{"formula": "ZrTi2B6", "sg": "R-3m", "xc": "r2SCAN meta-GGA", "remark": "doubtful: it includes the strain energy of another functional's geometry", "energy of mixing ΔE_mix (reference states: TiB2 and ZrB2, both in space group P6/mmm) [meV per atom]": 45.41}